Computed values

CuGaI4 in I-4, no. 82 (+1.5% biaxial strain in the (001) plane) was studied in LDA (remark: doubtful), where its mean electron effective mass equals 0.40 electron masses.
MoIrSi in F-43m (on the lattice of MoCoSi) was studied in PET-OMat-S (machine-learned potential), where its lowest optical phonon at the zone centre (negative if imaginary) equals 313.8 cm⁻¹.